Relaxed structures from a DFT study of interstitial H near the interface of ZrO2/SiO2 on Si(001)

They can include metastable forms and reference structures, such as a clean host or a free molecule. Learned potentials proposed many of the starting structures, and made any amorphous part.

A periodic cell (H5O130Si122Zr33, charge -1), relaxed in r2SCAN:
290
Lattice="10.8885 0 0 0 10.8885 0 1.0815 -0.3679 38.1182" pbc="T T T"
O 2.871 2.74 0.168
O 8.33 8.121 0.228
Si 4.049 3.867 0.308
Si 9.473 9.278 0.299
Si 1.609 1.741 0.443
Si 2.015 7.051 0.407
Si 4.116 9.389 0.443
Si 7.213 6.978 0.526
Si 7.527 1.806 0.594
Si 9.2 3.585 0.633
Si 2.842 0.059 1.636
Si 0.257 8.156 1.571
Si 8.498 0.03 1.746
Si 5.69 2.792 1.675
Si 3.046 5.47 1.749
Si 8.324 5.392 1.822
Si 5.647 8.203 1.772
Si 0.119 2.771 1.881
Si 4.288 1.387 2.998
Si 9.799 6.803 3.024
Si 1.545 9.541 3.024
Si 1.577 4.166 3.099
Si 7.048 9.582 3.075
Si 9.8 1.304 3.223
Si 6.941 4.113 3.184
Si 4.357 6.813 3.158
Si 5.644 0.038 4.407
Si 2.946 2.746 4.4
Si 2.927 8.2 4.409
Si 8.42 8.175 4.394
Si 0.274 -0.043 4.518
Si 8.364 2.717 4.462
Si 0.23 5.5 4.465
Si 5.661 5.477 4.559
Si 1.624 1.381 5.814
Si 6.997 1.375 5.805
Si 4.268 4.089 5.827
Si 9.748 4.101 5.798
Si 7.074 6.846 5.83
Si 1.584 6.857 5.806
Si 9.752 9.507 5.82
Si 4.299 9.553 5.787
Si 8.378 0.009 7.131
Si 0.229 2.739 7.149
Si 2.967 0.027 7.182
Si 5.654 2.739 7.159
Si 2.925 5.482 7.152
Si 8.409 5.459 7.184
Si 0.222 8.169 7.185
Si 5.676 8.202 7.156
Si 4.33 1.39 8.545
Si 9.731 1.373 8.495
Si 1.576 4.127 8.509
Si 7.017 4.093 8.52
Si 4.308 6.82 8.511
Si 1.586 9.538 8.523
Si 7.043 9.559 8.52
Si 9.76 6.818 8.558
Si 11.071 -0.007 9.844
Si 2.97 2.798 9.848
Si 5.709 0.033 9.885
Si 8.366 2.719 9.871
Si 5.663 5.458 9.876
Si 11.114 5.452 9.902
Si 2.967 8.188 9.875
Si 8.382 8.191 9.888
Si 1.579 1.395 11.087
Si 9.703 4.095 11.218
Si 1.601 6.827 11.238
Si 7.004 6.832 11.233
Si 4.371 9.542 11.217
Si 7.041 1.369 11.302
Si 4.331 4.116 11.287
Si 9.719 9.55 11.279
Si 2.983 0.099 12.41
Si 11.087 2.67 12.451
Si 2.983 5.522 12.626
Si 8.354 5.481 12.581
Si 5.695 8.188 12.649
Si 11.122 8.186 12.588
Si 8.343 -0.029 12.707
Si 5.688 2.74 12.668
Si 1.557 4.048 13.745
Si 1.683 9.62 13.751
Si 4.291 1.323 13.946
Si 9.799 1.338 13.934
Si 9.742 6.833 13.944
Si 7.02 4.146 14.029
Si 4.268 6.927 14.072
Si 7.016 9.491 14.169
Si 2.641 2.512 15.104
Si 10.958 5.207 15.079
Si 0.563 0.187 15.169
Si 8.744 3.001 15.167
Si 3.292 8.788 15.229
Si 5.108 10.411 15.25
Si 5.859 5.771 15.345
Si 8.248 7.858 15.477
O 1.574 1.387 15.631
O 9.862 4.105 15.676
O 7.071 6.772 15.792
H 0.858 5.844 16.157
O 8.164 2.245 16.496
O 3.09 3.274 16.469
O 11.192 10.241 16.561
H 5.38 -0.045 16.651
O 2.502 8.668 16.692
O 5.131 5.4 16.759
O 8.915 8.127 16.961
Si 1.287 9.367 17.537
Si 7.891 2.766 17.997
Si 2.582 3.385 18.003
O 6.487 3.566 17.978
O 10.029 5.926 17.953
O 1.079 4.035 18.054
Si 5.317 4.67 18.181
Si 9.796 7.513 18.193
O 11.242 8.237 18.213
O 9.249 3.503 18.499
Si 10.518 4.536 18.641
O 2.544 1.935 18.684
O 3.837 4.193 18.68
O 1.948 10.28 18.69
O 7.547 1.5 18.923
O 5.93 5.607 19.348
Si 1.944 0.744 19.584
O 9.041 7.714 19.632
O 11.278 1.129 19.926
O 6.524 10.275 20.148
O 10.753 4.787 20.208
Si 7.418 0.707 20.294
O 8.905 0.388 20.81
O 2.777 0.584 20.945
Si 6.407 5.297 20.867
O 7.859 4.631 21.127
Si 10.322 1.044 21.207
Si 9.299 7.999 21.221
H 6.358 2.539 21.369
O 6.741 1.648 21.508
O 5.369 4.152 21.502
O 10.505 8.977 21.451
O 6.351 6.73 21.6
Zr 6.036 9.031 21.602
O 3.398 5.81 21.755
Zr 9.802 4.525 21.877
O 10.097 2.48 21.972
O 9.471 6.627 22.14
O 7.993 8.544 22.056
O 2.939 3.159 22.212
O 4.167 8.329 22.158
Si 3.966 4.387 22.29
O 1.586 7.646 22.27
O 10.942 0.267 22.477
Si 3.07 7.199 22.517
O 4.983 10.608 22.681
Zr 3.226 1.021 22.839
O 11.366 4.835 23.216
Zr 11.543 9.195 23.186
Zr 7.629 6.679 23.361
O 2.466 9.981 23.455
Zr 6.578 0.832 23.659
O 1.596 1.824 23.816
O 4.918 2.067 23.797
O 3.887 4.624 23.936
O 6.494 5.058 23.924
O 8.389 1.969 24.002
O 8.888 4.859 23.979
Zr 10.443 1.532 24.117
O 5.926 7.676 24.125
Zr 1.898 3.812 24.245
O 3.345 7.192 24.197
Zr 4.356 9.256 24.264
Zr 10.441 5.991 24.85
O 11.461 7.808 24.782
O 8.746 7.44 24.882
O 10.642 10.593 24.886
O 6.154 10.153 24.989
Zr 7.51 3.606 25.087
Zr 5.068 5.991 25.098
O 3.678 0.347 25.219
O 10.982 3.132 25.358
O 1.397 5.458 25.604
O 6.615 1.639 25.691
Zr 4.555 2.221 25.876
O 2.708 3.033 26.028
O 5.619 4.039 26.045
Zr 2.133 7.303 26.15
O 3.702 8.763 26.178
O 6.699 6.299 26.468
O 8.574 9.754 26.624
O 3.782 6.031 26.661
O 9.792 5.999 26.737
Zr 6.766 -0.234 26.885
Zr 8.299 7.59 26.889
Zr 10.491 10.397 26.936
O 1.447 0.798 27.041
O 8.004 3.732 27.011
O 1.271 9.125 27.032
O 9.906 1.466 27.118
Zr 3.017 10.481 27.053
Zr 0.935 2.753 27.253
O 4.738 0.831 27.511
O 6.473 8.811 27.723
Zr 6.503 4.885 27.998
O 1.876 6.852 28.222
O 9.974 7.971 28.156
O 7.286 1.093 28.358
O 10.388 3.924 28.353
Zr 8.89 2.475 28.537
O 2.245 3.762 28.481
O 4.907 3.612 28.55
Zr 3.36 5.465 28.645
O 8.025 6.17 28.693
Zr 9.959 5.878 28.904
O 5.22 6.355 29.024
O 2.801 9.658 29.037
O 10.602 10.352 29.058
Zr 0.84 8.528 29.152
Zr 5.608 1.842 29.368
O 0.868 1.887 29.556
O 7.296 3.456 29.557
Zr 5.785 8.297 29.565
O 5.417 10.481 29.873
O 3.713 1.491 30.051
O 11.041 6.977 30.306
Zr 2.338 2.956 30.387
O 9.231 1.865 30.467
O 2.889 5.103 30.555
O 7.403 8.2 30.579
Zr 3.594 10.34 30.706
Zr 10.879 0.497 30.785
O 9.549 4.655 30.943
O 4.429 8.455 31.103
O 0.962 9.387 31.076
O 5.838 2.505 31.432
Zr 7.917 3.246 31.574
O 1.952 0.889 31.816
O 1.05 3.691 31.88
Si 7.705 8.419 32.149
Si 10.574 4.514 32.171
O 3.51 3.38 32.274
O 7.077 4.953 32.269
Zr 11.169 7.905 32.349
O 9.169 7.879 32.44
O 9.865 0.082 32.498
O 2.415 7.221 32.471
O 7.435 9.966 32.52
Si 4.838 2.6 32.715
Zr 2.52 5.186 32.666
O 7.803 1.719 32.844
O 11.221 5.836 32.824
O 3.196 9.849 32.918
O 6.512 7.597 32.979
Si 8.389 0.252 33.133
O 4.27 1.123 33.109
Si 2.751 0.494 33.194
O 4.742 5.94 33.191
Zr 4.08 7.972 33.187
O 9.769 3.608 33.292
Si 6.388 5.944 33.306
O 5.451 3.316 34.052
O 11.207 8.737 34.163
O 1.931 0.793 34.522
O 2.416 5.209 34.639
O 7.206 5.831 34.716
O 8.245 0.071 34.758
Si 9.989 3.448 34.942
O 3.408 7.618 35.048
O 11.512 2.891 35.292
O 8.795 2.515 35.473
O 3.49 2.556 35.541
O 9.649 4.919 35.514
O 9.26 7.476 35.461
Si 1.962 1.964 35.65
Si 5.118 2.809 35.579
Si 10.755 8.15 35.586
O 6.201 1.582 35.745
Si 8.495 6.064 35.688
Si 2.43 6.457 35.665
Si 7.813 1.252 35.772
O 11.816 6.99 35.966
O 5.445 3.821 36.822
O 10.807 9.239 36.822
O 1.877 1.27 37.114
O 2.865 5.882 37.125
O 7.866 6.004 37.186
O 8.166 0.784 37.27
H 5.845 9.59 37.349
H 10.771 3.642 37.425
O 4.116 7.884 38.084

A periodic cell (H5O130Si122Zr33, charge +1), relaxed in r2SCAN:
290
Lattice="10.8885 0 0 0 10.8885 0 1.0815 -0.3679 38.1182" pbc="T T T"
O 2.863 2.742 0.135
O 8.327 8.122 0.203
Si 4.041 3.868 0.297
Si 9.464 9.283 0.297
Si 1.603 1.745 0.426
Si 2.007 7.056 0.41
Si 4.106 9.39 0.426
Si 7.209 6.983 0.517
Si 7.52 1.812 0.588
Si 9.192 3.59 0.617
Si 2.835 0.062 1.621
Si 0.248 8.162 1.568
Si 8.488 0.035 1.739
Si 5.681 2.795 1.665
Si 3.041 5.471 1.741
Si 8.32 5.397 1.811
Si 5.639 8.208 1.757
Si 0.113 2.777 1.863
Si 4.278 1.39 2.987
Si 9.791 6.807 3.017
Si 1.54 9.547 3.016
Si 1.57 4.168 3.087
Si 4.354 6.816 3.146
Si 7.038 9.585 3.066
Si 9.796 1.311 3.21
Si 6.936 4.117 3.172
Si 5.636 0.043 4.4
Si 2.938 2.75 4.392
Si 2.922 8.204 4.401
Si 8.411 8.18 4.387
Si 0.268 -0.036 4.51
Si 8.359 2.722 4.454
Si 0.224 5.504 4.457
Si 5.658 5.48 4.551
Si 1.617 1.387 5.807
Si 6.99 1.38 5.796
Si 4.262 4.094 5.817
Si 9.742 4.107 5.791
Si 1.578 6.861 5.798
Si 7.067 6.85 5.823
Si 9.744 9.514 5.811
Si 4.293 9.558 5.78
Si 8.371 0.015 7.128
Si 0.223 2.745 7.148
Si 2.921 5.488 7.149
Si 2.961 0.032 7.179
Si 5.648 2.744 7.156
Si 8.404 5.466 7.182
Si 0.215 8.176 7.181
Si 5.67 8.207 7.154
Si 4.325 1.393 8.543
Si 9.726 1.378 8.493
Si 1.573 4.132 8.506
Si 7.01 4.099 8.517
Si 4.302 6.826 8.51
Si 1.579 9.544 8.521
Si 7.036 9.566 8.517
Si 9.755 6.825 8.556
Si 5.702 0.036 9.89
Si 11.066 0 9.85
Si 8.359 2.724 9.872
Si 2.964 2.801 9.852
Si 5.657 5.463 9.879
Si 11.115 5.461 9.902
Si 2.959 8.195 9.88
Si 8.377 8.201 9.891
Si 1.575 1.399 11.096
Si 9.703 4.102 11.211
Si 1.597 6.835 11.245
Si 6.996 6.844 11.232
Si 4.361 9.549 11.226
Si 7.036 1.373 11.305
Si 4.324 4.122 11.29
Si 9.714 9.558 11.286
Si 2.978 0.106 12.428
Si 11.079 2.678 12.46
Si 2.978 5.528 12.636
Si 8.36 5.497 12.571
Si 11.118 8.196 12.598
Si 8.337 -0.02 12.719
Si 5.682 2.743 12.67
Si 5.686 8.189 12.662
Si 1.545 4.059 13.753
Si 1.678 9.623 13.771
Si 9.797 1.345 13.948
Si 4.289 1.332 13.963
Si 7.031 4.156 14.002
Si 9.736 6.844 13.953
Si 4.267 6.918 14.094
Si 7.003 9.502 14.178
Si 2.631 2.525 15.108
Si 10.946 5.217 15.092
Si 0.564 0.199 15.187
Si 8.738 3.022 15.162
Si 3.285 8.78 15.246
Si 5.882 5.757 15.34
Si 5.096 10.414 15.27
Si 8.234 7.87 15.48
O 1.574 1.399 15.654
O 9.849 4.12 15.705
O 7.066 6.779 15.819
H 0.832 5.85 16.185
O 8.114 2.281 16.484
O 3.064 3.307 16.474
O 11.198 10.262 16.593
H 5.37 -0.047 16.675
O 2.486 8.648 16.714
O 5.202 5.301 16.757
O 8.9 8.152 16.974
Si 1.286 9.371 17.55
Si 7.884 2.727 18.004
Si 2.564 3.405 18.003
O 9.999 5.965 18.027
O 6.43 3.429 18.125
O 1.054 4.04 18.091
Si 5.313 4.604 18.192
Si 9.77 7.559 18.211
O 11.216 8.278 18.269
O 9.217 3.518 18.504
Si 10.487 4.545 18.646
O 2.568 1.949 18.686
O 3.808 4.22 18.694
O 1.983 10.269 18.709
O 7.687 1.398 18.897
O 5.944 5.562 19.348
Si 1.991 0.746 19.571
O 8.982 7.811 19.649
O 11.327 1.137 19.932
O 6.597 10.151 20.07
Si 7.507 0.576 20.235
O 10.708 4.764 20.233
O 8.982 0.26 20.811
O 2.848 0.581 20.936
Si 6.384 5.167 20.857
O 7.791 4.412 21.144
Si 10.364 1.007 21.195
Si 9.185 8.014 21.246
H 6.98 2.463 21.396
Zr 5.969 8.777 21.357
O 6.822 1.5 21.476
O 5.283 4.126 21.497
O 6.387 6.632 21.568
O 10.372 8.954 21.638
O 3.28 5.758 21.736
Zr 9.759 4.486 21.872
O 10.06 2.428 21.976
O 4.129 8.239 21.976
O 9.285 6.585 22.069
O 7.847 8.597 22.079
O 2.847 3.141 22.233
O 1.537 7.657 22.242
Si 3.894 4.357 22.266
O 11.064 0.279 22.459
Si 3.01 7.167 22.466
O 5.432 10.3 22.641
Zr 3.134 1.032 22.844
O 11.314 4.834 23.213
Zr 0.678 9.201 23.214
Zr 7.594 6.648 23.416
O 2.579 9.944 23.376
Zr 6.571 0.832 23.713
O 4.923 1.956 23.687
O 1.6 1.806 23.857
O 3.86 4.585 23.919
O 6.471 5.017 23.904
O 8.357 1.961 23.992
O 8.866 4.869 24.011
Zr 10.429 1.525 24.105
O 3.342 7.189 24.131
O 5.887 7.63 24.116
Zr 4.424 9.2 24.222
Zr 1.854 3.83 24.251
O 11.47 7.811 24.784
Zr 10.426 6.003 24.866
O 8.749 7.458 24.873
O 10.623 10.587 24.86
O 6.229 10.141 25.003
Zr 7.512 3.625 25.124
Zr 5.032 5.934 25.085
O 3.726 0.325 25.172
O 10.968 3.103 25.349
O 1.392 5.455 25.587
O 6.594 1.65 25.657
Zr 4.532 2.204 25.886
O 2.712 3.019 26.004
O 5.599 4.004 26.017
Zr 2.146 7.299 26.149
O 3.729 8.75 26.13
O 6.72 6.248 26.419
O 3.774 6.014 26.639
O 8.575 9.762 26.639
O 9.783 5.987 26.734
Zr 8.298 7.583 26.902
Zr 10.498 10.392 26.945
Zr 6.769 10.625 26.934
O 1.464 0.778 26.988
O 8.003 3.73 27.022
O 1.288 9.114 27.008
Zr 3.018 10.449 27.036
O 9.915 1.455 27.129
Zr 0.936 2.728 27.278
O 4.721 0.845 27.48
O 6.48 8.777 27.706
Zr 6.509 4.892 28.018
O 9.98 7.964 28.137
O 1.895 6.854 28.202
O 7.284 1.108 28.339
O 10.395 3.924 28.339
O 4.919 3.609 28.532
O 2.263 3.741 28.46
Zr 8.905 2.472 28.563
Zr 3.36 5.452 28.654
O 8.018 6.19 28.683
Zr 9.957 5.87 28.923
O 5.222 6.347 29
O 2.807 9.667 29.01
O 10.615 10.342 29.039
Zr 0.848 8.518 29.151
Zr 5.615 1.858 29.386
O 0.872 1.875 29.51
O 7.309 3.462 29.556
Zr 5.783 8.29 29.578
O 5.423 10.476 29.822
O 3.722 1.494 30.037
O 11.055 6.965 30.282
Zr 2.33 2.949 30.387
O 9.246 1.862 30.465
O 2.879 5.092 30.535
O 7.404 8.195 30.571
Zr 3.603 10.342 30.695
Zr 10.889 0.486 30.789
O 9.555 4.667 30.914
O 4.424 8.461 31.08
O 0.965 9.382 31.059
O 5.841 2.51 31.421
Zr 7.922 3.255 31.6
O 1.948 0.895 31.786
O 1.042 3.685 31.863
Si 7.708 8.408 32.147
Si 10.573 4.519 32.155
O 3.509 3.379 32.252
O 7.064 4.957 32.251
O 9.175 7.864 32.414
Zr 11.175 7.909 32.369
O 9.865 0.071 32.477
O 2.42 7.218 32.459
O 7.441 9.957 32.505
Si 4.834 2.599 32.708
Zr 2.525 5.184 32.681
O 7.802 1.705 32.818
O 11.226 5.837 32.807
O 3.181 9.848 32.883
O 6.506 7.594 32.965
Si 8.39 0.241 33.129
O 4.266 1.111 33.062
Si 2.744 0.494 33.176
O 4.732 5.941 33.179
Zr 4.073 7.973 33.207
O 9.744 3.617 33.259
Si 6.38 5.941 33.304
O 5.449 3.314 34.035
O 11.197 8.747 34.156
O 1.92 0.795 34.494
O 2.409 5.214 34.634
O 8.246 0.069 34.746
O 7.199 5.828 34.704
Si 9.977 3.449 34.925
O 3.393 7.616 35.038
O 11.504 2.892 35.249
O 8.778 2.517 35.434
O 9.247 7.481 35.434
O 3.483 2.554 35.5
O 9.644 4.925 35.48
Si 1.953 1.966 35.632
Si 5.112 2.805 35.572
Si 10.736 8.158 35.588
O 6.193 1.574 35.716
Si 8.489 6.067 35.681
Si 2.413 6.457 35.675
Si 7.805 1.251 35.764
O 11.798 6.991 35.941
O 5.44 3.82 36.804
O 10.8 9.247 36.813
O 1.868 1.276 37.091
O 2.847 5.884 37.124
O 7.864 6.002 37.174
O 8.164 0.793 37.256
H 5.833 9.588 37.328
H 10.752 3.638 37.401
O 4.106 7.883 38.066

A periodic cell (H5O130Si122Zr33, charge +1), relaxed in r2SCAN:
290
Lattice="10.8885 0 0 0 10.8885 0 1.0815 -0.3679 38.1182" pbc="T T T"
O 2.853 2.742 0.132
O 8.317 8.122 0.2
Si 4.032 3.867 0.294
Si 9.455 9.283 0.295
Si 1.594 1.744 0.424
Si 1.998 7.057 0.407
Si 4.096 9.392 0.423
Si 7.199 6.983 0.513
Si 7.511 1.811 0.587
Si 9.181 3.589 0.615
Si 2.825 0.062 1.619
Si 0.238 8.161 1.565
Si 8.478 0.034 1.737
Si 5.671 2.793 1.663
Si 3.031 5.471 1.737
Si 8.309 5.396 1.808
Si 5.629 8.208 1.753
Si 0.103 2.776 1.86
Si 4.268 1.389 2.985
Si 9.78 6.806 3.014
Si 1.53 9.547 3.013
Si 1.559 4.168 3.083
Si 4.343 6.816 3.142
Si 7.027 9.585 3.062
Si 9.785 1.31 3.207
Si 6.925 4.116 3.169
Si 5.624 0.041 4.396
Si 2.926 2.749 4.387
Si 2.911 8.203 4.398
Si 8.399 8.179 4.383
Si 0.256 -0.037 4.507
Si 8.348 2.72 4.451
Si 0.212 5.502 4.453
Si 5.645 5.48 4.547
Si 1.605 1.386 5.803
Si 6.978 1.377 5.793
Si 4.248 4.094 5.812
Si 9.73 4.105 5.788
Si 7.055 6.85 5.819
Si 1.565 6.86 5.794
Si 9.731 9.512 5.807
Si 4.281 9.557 5.777
Si 8.358 0.012 7.125
Si 0.211 2.742 7.144
Si 5.634 2.744 7.15
Si 2.907 5.486 7.145
Si 2.948 0.032 7.174
Si 8.39 5.464 7.177
Si 5.658 8.205 7.15
Si 11.09 8.174 7.175
Si 4.311 1.394 8.537
Si 9.713 1.375 8.488
Si 1.559 4.13 8.504
Si 6.995 4.098 8.511
Si 4.289 6.824 8.505
Si 1.565 9.543 8.513
Si 7.023 9.562 8.516
Si 9.741 6.823 8.551
Si 11.052 -0.004 9.844
Si 2.951 2.799 9.85
Si 5.689 0.039 9.882
Si 8.343 2.722 9.864
Si 5.643 5.461 9.874
Si 11.096 5.458 9.898
Si 2.945 8.194 9.87
Si 8.364 8.194 9.89
Si 1.558 1.397 11.09
Si 9.682 4.099 11.207
Si 1.581 6.835 11.235
Si 6.982 6.834 11.233
Si 4.346 9.551 11.212
Si 7.021 1.375 11.3
Si 4.311 4.121 11.287
Si 9.701 9.553 11.281
Si 2.961 0.102 12.421
Si 11.06 2.675 12.451
Si 2.96 5.529 12.625
Si 8.336 5.48 12.58
Si 5.671 8.196 12.645
Si 11.104 8.19 12.594
Si 8.323 -0.021 12.71
Si 5.67 2.743 12.671
Si 1.524 4.059 13.738
Si 1.662 9.621 13.767
Si 9.781 1.342 13.942
Si 9.722 6.833 13.944
Si 4.274 1.329 13.952
Si 7.011 4.141 14.032
Si 4.248 6.932 14.069
Si 6.989 9.502 14.165
Si 2.615 2.526 15.087
Si 10.926 5.205 15.09
Si 0.549 0.2 15.18
Si 8.725 2.995 15.19
Si 3.274 8.788 15.24
Si 5.853 5.778 15.322
Si 5.086 10.417 15.261
Si 8.222 7.869 15.459
O 1.559 1.402 15.642
O 9.835 4.106 15.714
O 7.051 6.782 15.806
H 0.816 5.838 16.18
O 3.043 3.322 16.447
O 8.152 2.22 16.521
O 11.189 10.268 16.59
H 5.362 -0.044 16.665
O 5.123 5.388 16.736
O 2.485 8.666 16.714
O 8.899 8.151 16.947
Si 1.278 9.381 17.548
Si 7.847 2.732 18.012
Si 2.546 3.401 17.978
O 6.418 3.498 17.978
O 9.99 5.968 18.025
O 1.028 4.017 18.084
Si 5.272 4.628 18.133
Si 9.763 7.566 18.188
O 11.213 8.276 18.253
O 9.176 3.537 18.517
O 2.593 1.94 18.647
Si 10.464 4.54 18.635
O 3.783 4.229 18.665
O 1.956 10.276 18.721
O 7.547 1.504 18.998
O 5.907 5.552 19.325
Si 2.01 0.763 19.564
O 8.967 7.839 19.616
O 11.377 1.218 19.956
O 6.599 10.178 20.089
O 10.696 4.762 20.224
Si 7.491 0.633 20.336
O 9.043 0.263 20.678
Si 6.259 5.165 20.842
O 2.881 0.591 20.919
O 7.673 4.264 21.116
Si 10.364 1.031 21.174
Si 9.142 8.002 21.217
H 7.413 3.323 21.28
Zr 5.945 8.818 21.343
O 5.201 4.109 21.477
O 6.976 1.452 21.643
O 6.392 6.592 21.558
O 3.239 5.757 21.744
O 10.324 8.906 21.694
Zr 9.902 4.514 21.942
O 10.045 2.451 21.973
O 9.193 6.523 21.964
O 4.12 8.219 21.952
O 7.814 8.572 22.068
O 2.781 3.143 22.253
Si 3.83 4.352 22.274
O 1.522 7.662 22.256
O 11.039 0.283 22.448
Si 2.996 7.174 22.473
O 5.363 10.315 22.623
Zr 3.126 1.01 22.839
O 11.386 4.887 23.211
Zr 0.659 9.202 23.232
Zr 7.596 6.659 23.424
O 2.569 9.937 23.377
Zr 6.565 0.89 23.593
O 4.87 1.965 23.675
O 1.601 1.784 23.89
O 3.855 4.581 23.923
O 6.494 5.011 23.896
O 8.904 4.878 23.982
Zr 10.43 1.509 24.123
O 8.408 1.983 24.058
O 3.346 7.192 24.134
O 5.891 7.626 24.115
Zr 4.434 9.213 24.233
Zr 1.872 3.798 24.301
O 11.475 7.795 24.803
Zr 10.435 5.991 24.921
O 8.768 7.449 24.875
O 6.247 10.161 24.947
O 10.639 10.565 24.864
Zr 7.531 3.62 25.138
Zr 5.041 5.927 25.084
O 3.728 0.309 25.178
O 10.971 3.131 25.35
O 6.591 1.679 25.617
O 1.403 5.449 25.625
Zr 4.552 2.194 25.859
O 2.724 3.015 26.027
O 5.605 4.01 26.021
O 3.744 8.752 26.143
Zr 2.166 7.303 26.155
O 6.73 6.254 26.416
O 3.792 6.014 26.639
O 8.591 9.758 26.622
O 9.768 5.976 26.762
Zr 6.79 -0.247 26.862
Zr 8.296 7.595 26.913
O 1.468 0.781 26.991
O 8.011 3.738 27.035
O 1.299 9.116 27.013
Zr 10.51 10.39 26.952
Zr 3.028 10.455 27.043
O 9.921 1.456 27.116
Zr 0.937 2.73 27.297
O 4.736 0.853 27.467
O 6.485 8.808 27.688
Zr 6.509 4.899 28.022
O 9.985 7.964 28.14
O 1.922 6.869 28.21
O 7.282 1.113 28.306
O 10.39 3.921 28.35
O 4.921 3.63 28.549
O 2.257 3.753 28.468
Zr 8.901 2.461 28.56
Zr 3.375 5.457 28.661
O 8.009 6.205 28.694
Zr 9.944 5.864 28.945
O 5.229 6.368 28.997
O 2.813 9.675 29.018
O 10.617 10.343 29.04
Zr 0.856 8.514 29.154
Zr 5.618 1.853 29.373
O 0.873 1.876 29.507
O 7.312 3.458 29.554
Zr 5.787 8.316 29.564
O 5.428 10.496 29.833
O 3.72 1.5 30.023
O 11.061 6.959 30.282
Zr 2.332 2.953 30.387
O 9.244 1.857 30.464
O 2.889 5.095 30.54
O 7.404 8.213 30.561
Zr 3.608 10.354 30.701
Zr 10.89 0.485 30.789
O 9.551 4.67 30.919
O 4.433 8.472 31.077
O 0.959 9.38 31.06
O 5.84 2.506 31.416
Zr 7.919 3.251 31.598
O 1.949 0.896 31.783
O 1.04 3.688 31.86
Si 7.707 8.41 32.139
Si 10.571 4.52 32.159
O 7.061 4.953 32.246
O 3.507 3.376 32.252
O 9.173 7.861 32.404
Zr 11.174 7.908 32.37
O 9.865 0.072 32.477
O 2.42 7.218 32.453
O 7.441 9.956 32.509
Si 4.834 2.596 32.702
Zr 2.525 5.184 32.681
O 7.801 1.703 32.819
O 11.224 5.837 32.811
O 3.175 9.846 32.883
O 6.506 7.591 32.953
Si 8.391 0.24 33.13
O 4.265 1.107 33.054
Si 2.741 0.493 33.176
O 4.73 5.941 33.175
Zr 4.073 7.973 33.199
O 9.743 3.615 33.26
Si 6.378 5.94 33.298
O 5.447 3.31 34.032
O 11.19 8.751 34.154
O 1.915 0.796 34.491
O 2.409 5.215 34.633
O 8.247 0.069 34.748
O 7.197 5.829 34.697
Si 9.974 3.449 34.926
O 3.394 7.617 35.033
O 11.501 2.893 35.249
O 8.775 2.517 35.436
O 9.244 7.481 35.431
O 3.48 2.551 35.496
O 9.64 4.925 35.48
Si 1.949 1.967 35.63
Si 5.108 2.803 35.569
Si 10.732 8.16 35.586
O 6.189 1.572 35.714
Si 8.484 6.067 35.677
Si 2.412 6.46 35.67
Si 7.802 1.25 35.763
O 11.798 6.995 35.935
O 5.434 3.818 36.801
O 10.793 9.246 36.812
O 1.862 1.275 37.088
O 2.842 5.886 37.121
O 7.856 6.003 37.169
O 8.158 0.791 37.256
H 5.823 9.59 37.325
H 10.74 3.636 37.398
O 4.095 7.886 38.063
